First-principles data

[r²SCAN] zinc-blende ZnO: density = 5.73 g/cm³, energy above competing phases = 9 meV/atom, cohesive energy = 3.78 eV/atom; vs experiment: ZnO (P63mc): cohesive energy 728.18 kJ/mol, or 3.7735 eV per atom (atomisation enthalpy at 298 K); ZnO (zincite, P63mc): density 5.6 g/cm³ (synthetic)
[r2SCAN+rVV10] In₃AsP₂ (space group Cc): density = 5.06 g/cm³, energy above competing phases = 2 meV/atom, cohesive energy = 3.37 eV/atom
[PBEsol] MnNi₁₂Sb₃ (space group P4/mmm): density = 9.70 g/cm³, energy above competing phases = 10 meV/atom, states at Fermi level = 0.63 per eV per atom
[r²SCAN] LaSi (space group Cmcm): density = 5.35 g/cm³, energy above competing phases = -32 meV/atom, cohesive energy = 5.11 eV/atom, states at Fermi level = 0.46 per eV per atom; vs experiment: LaSi (orthorhombic, Pnma): density 5.386 g/cm³ (X-ray density)
[r²SCAN] orthorhombic perovskite BaTiO₃: density = 5.94 g/cm³, energy above competing phases = -40 meV/atom, cohesive energy = 6.44 eV/atom; vs experiment: BaTiO3 (P4mm): density 6.08 g/cm³
[r²SCAN] Mg₂ZnO₃ (space group Immm): density = 4.77 g/cm³, energy above competing phases = 30 meV/atom, cohesive energy = 4.73 eV/atom
[r²SCAN] Co₇NiSi₁₆ (space group Fm-3m): density = 5.08 g/cm³, energy above competing phases = -1 meV/atom, cohesive energy = 5.10 eV/atom, states at Fermi level = 0.31 per eV per atom
[r²SCAN] ZnSc₂O₄ (space group Pnma): density = 4.36 g/cm³, energy above competing phases = 89 meV/atom, cohesive energy = 6.12 eV/atom
[r²SCAN] Ba₂Nb₅O₉ (space group P4/mmm): density = 6.85 g/cm³, energy above competing phases = -11 meV/atom, cohesive energy = 6.66 eV/atom, states at Fermi level = 0.14 per eV per atom
[r²SCAN] MnAl₃ (space group P6₃/mmc): density = 3.67 g/cm³, energy above competing phases = 136 meV/atom, cohesive energy = 3.59 eV/atom, states at Fermi level = 0.32 per eV per atom; vs experiment: MnAl3 (phase not stated): density 3.896 g/cm³ (X-ray)
[r²SCAN] ordered W₀.₁₈₇₅Mo₀.₈₁₂₅ (space group Amm2): density = 11.90 g/cm³, energy above competing phases = 3 meV/atom, cohesive energy = 6.07 eV/atom, states at Fermi level = 0.48 per eV per atom
[r2SCAN+rVV10] ordered Ba₃Sb₀.₅P₁.₅ (space group P2₁/m): density = 4.34 g/cm³, energy above competing phases = 17 meV/atom, cohesive energy = 3.93 eV/atom
[r²SCAN] Lu₂MoO₆ (space group C2/c): density = 8.21 g/cm³, energy above competing phases = -31 meV/atom, cohesive energy = 6.65 eV/atom
[r²SCAN] FeB2 (space group Pnma): density = 6.06 g/cm³, energy above competing phases = 40 meV/atom, cohesive energy = 5.82 eV/atom
[r²SCAN] TiAs (space group P6₃/mmc): density = 5.90 g/cm³, energy above competing phases = -156 meV/atom, cohesive energy = 4.84 eV/atom, states at Fermi level = 0.47 per eV per atom
[r²SCAN] Ni₄SnAs₃ (space group Imm2): density = 8.16 g/cm³, energy above competing phases = 11 meV/atom, cohesive energy = 4.09 eV/atom, states at Fermi level = 0.41 per eV per atom
[r²SCAN] L12 YAl3 (space group Pm-3m): density = 3.69 g/cm³, energy above competing phases = 29 meV/atom, cohesive energy = 4.16 eV/atom, states at Fermi level = 0.27 per eV per atom; vs experiment: YAl3 (phase not stated): density 3.613 g/cm³ (X-ray density)
[r²SCAN] Na₃Sn (space group I4/mmm): density = 2.82 g/cm³, energy above competing phases = 36 meV/atom, cohesive energy = 1.81 eV/atom, states at Fermi level = 0.33 per eV per atom
[r²SCAN] Hf₅N₄ (space group I4/m): density = 13.62 g/cm³, energy above competing phases = 43 meV/atom, cohesive energy = 7.37 eV/atom, states at Fermi level = 0.44 per eV per atom
[r²SCAN] delafossite PdCrO₂: density = 7.08 g/cm³, energy above competing phases = -24 meV/atom, cohesive energy = 5.01 eV/atom, states at Fermi level = 0.13 per eV per atom
[r²SCAN] MoNiP (space group P-62m): density = 8.47 g/cm³, energy above competing phases = -41 meV/atom, cohesive energy = 5.14 eV/atom, states at Fermi level = 0.79 per eV per atom; vs experiment: density 8.26 g/cm³ (ordered Fe2P (C22) type, measured density)
[r²SCAN] BaNi₂Si₂ (space group Cmcm): density = 5.23 g/cm³, energy above competing phases = -36 meV/atom, cohesive energy = 4.73 eV/atom, states at Fermi level = 0.31 per eV per atom
[r²SCAN] Ti₃ZnN (space group Cmcm): density = 5.48 g/cm³, energy above competing phases = -25 meV/atom, cohesive energy = 5.07 eV/atom, states at Fermi level = 0.66 per eV per atom
[r²SCAN] Sc₄O₄Se₃ (space group Amm2): density = 4.75 g/cm³, energy above competing phases = 49 meV/atom, cohesive energy = 6.07 eV/atom